| formula | case | method | remark | result |
|---|---|---|---|---|
| interstitial H near the interface of HfO2/SiO2 on Si(001) | 6.5 Å into the Si from interface 1, the upper (001) face of Si against SiO2, bonded to 2 Si at charge +1, bonded to 1 Si at charge -1 | HSE | one site in one model | net spin polarization N↑ − N↓ in charge state 0 1 Bohr magnetons; nearest-neighbour distance of the H atom (H–Si), q = 0 1.616 Å; IAO partial charge on H (charge state 0) -0.11 e; largest atomic Hirshfeld spin population, on Si, charge state 0 0.19 Bohr magnetons |
| near-interface P_In in an Al2O3/InP(001) stack with an In-terminated InP surface | 0.9 Å into the InP from interface 1, the upper cation-terminated (001) face of InP against Al2O3, at a site bonded to 3 O + 2 P | HSE | one site in one model; a charge may be bound only by the small cell | net spin polarization N↑ − N↓ in charge state -2 0.00 Bohr magnetons; nearest-neighbour distance of the P atom (P–O), q = -2 1.735 Å; IAO partial charge on P (charge state -2) 0.42 e |
| one H atom on free-standing monolayer h-BN with a divacancy | at its landing spot on the sheet | HSE06-D3(BJ) on r2SCAN+rVV10 geometries | - | magnetic moment from the integrated net spin density 1 Bohr magnetons; calculated Γ-point energy gap E_g in a supercell with 70 sheet atoms 2.48 eV |
| one Xe atom on free-standing monolayer h-BN with a triangular nine-atom hole (six B and three N) whose 9 rim atoms each carry one H | in the van der Waals well | r2SCAN+rVV10 | - | magnetic moment from the integrated net spin density 0.00 Bohr magnetons |
| a Si vacancy near the interface of SiO2 on Si0.75Ge0.25(110) strained to Si | 4.5 Å into the Si0.75Ge0.25 from interface 2, at a site bonded to 1 Ge + 3 Si | HSE | one site in one model | net spin polarization N↑ − N↓ in charge state -2 0.00 Bohr magnetons; closest Si···Ge approach across the vacancy at charge state -2 2.64 Å |
| oxygen vacancy with 2 incorporated hydrogen atoms near the interface of amorphous SiO2 on amorphous InGaZnO4 | at a depth of 1.6 Å in amorphous SiO2 from interface 1 | HSE | one site in one model; the passivant doesn't stay bonded at the defect; its depth differs with its charge | net spin polarization N↑ − N↓ in charge state +4 0.00 Bohr magnetons |
| As dangling bond (backed by one Al, one Ga and one In) with added OH near the interface of Al2O3 on As-terminated In0.5Ga0.5As(001) | in the In0.5Ga0.5As layer, 0.8 Å from its lower arsenic-terminated (001) boundary with Al2O3 (interface 2) | HSE | one site in one model; the passivant also bonds to other atoms | net spin polarization N↑ − N↓ in charge state 0 0.00 Bohr magnetons |
| V_O near the Si4O5N2/Si(001) interface | 0.4 Å deep in the a-Si4O5N2 layer measured from interface 2, bonded to 2 Si | HSE | one site in one model | net spin polarization N↑ − N↓ in charge state 0 0.00 Bohr magnetons; shortest Si-Si distance across the vacancy in charge state 0 2.56 Å |
| a Si dangling bond (backed by three C) near the interface of SiO2 on the polar faces of 4H-SiC (model 2) | 0.8 Å into the 4H-SiC from interface 1, the Si face, (0001), of 4H-SiC against SiO2 | HSE | one site in one model | net spin polarization N↑ − N↓ in charge state 0 1 Bohr magnetons; nearest-neighbour distance of the Si atom (Si–C), q = 0 1.884 Å; IAO partial charge on Si (charge state 0) 0.77 e; largest atomic Hirshfeld spin population, on Si, charge state 0 0.56 Bohr magnetons |
| extra S atom on the surface of free-standing puckered monolayer SnS | - | HSE | such sites, shapes and spins missed their lab check | total spin magnetization for charge state +2 0.0 Bohr magnetons; total spin magnetization for charge state +1 1 Bohr magnetons; total spin magnetization for charge state 0 0.0 Bohr magnetons; total spin magnetization for charge state -1 1 Bohr magnetons; total spin magnetization for charge state -2 0.0 Bohr magnetons |
| threefold-coordinated Si atom with three O neighbors and a dangling bond in the vicinity of the nitrided-SiO2/Si(110) interface | at a depth of 6.1 Å in amorphous SiO2 from interface 1 | HSE | one site in one model | net spin polarization N↑ − N↓ in charge state 0 1 Bohr magnetons; nearest-neighbour distance of the Si atom (Si–O), q = 0 1.62 Å; IAO partial charge on Si (charge state 0) 1.38 e; largest atomic Hirshfeld spin population, on Si, charge state 0 0.68 Bohr magnetons |
| H_i near the HfO2/SiO2/Si0.75Ge0.25(001) interface (Si0.75Ge0.25 strained to Si) | 6.6 Å from interface 4 on the Si0.75Ge0.25 side, bottom Si0.75Ge0.25(001) surface in contact with SiO2, bound to 2 Si in the +1 charge state and 1 Si in the -1 state | HSE | one site in one model | net spin polarization N↑ − N↓ in charge state +1 0.00 Bohr magnetons; nearest-neighbour distance of the H atom (H–Si), q = +1 1.594 Å; IAO partial charge on H (charge state +1) -0.13 e |
| interstitial H near the interface of amorphous HfO2 on amorphous SiO2 | 3.8 Å into the amorphous HfO2 from interface 1, bonded to 1 O at charge +1, bonded to 3 Hf at charge -1 | HSE | one site in one model | net spin polarization N↑ − N↓ in charge state +1 0.00 Bohr magnetons; nearest-neighbour distance of the H atom (H–O), q = +1 0.971 Å; IAO partial charge on H (charge state +1) 0.40 e |
| magnesium on the gallium site with added hydrogen near the interface of a-Al2O3 on a-InGaZnO4 | at a depth of 2.3 Å in amorphous InGaZnO4 from interface 1 | HSE | one site in one model | net spin polarization N↑ − N↓ in charge state 0 0.00 Bohr magnetons |
| an O vacancy with added F near the interface of amorphous HfO2 on amorphous In2O3 | 1.3 Å into the amorphous In2O3 from interface 1 | HSE | one site in one model | net spin polarization N↑ − N↓ in charge state +1 0.00 Bohr magnetons; nearest-neighbour distance of the F atom (F–In), q = +1 2.109 Å; IAO partial charge on F (charge state +1) -0.50 e |
| O-deficient site (V_O) with added Cl close to the a-HfO2/a-InGaZn4O7 interface | at a depth of 0.6 Å in amorphous InGaZn4O7 from interface 1 | HSE | one site in one model | net spin polarization N↑ − N↓ in charge state +1 0.00 Bohr magnetons; nearest-neighbour distance of the Cl atom (Cl–Ga), q = +1 2.301 Å; IAO partial charge on Cl (charge state +1) -0.27 e |